monoclinic BaMg$_{3}$GeN$_{4}$ in Cm, monoclinic by DFT (r2SCAN) => ε$_{∞}$ 5.58, frequency of the lowest-lying optic mode at the zone centre 89 cm^-1, max. Gamma-point phonon frequency (incl. LO/TO splitting) 769 cm^-1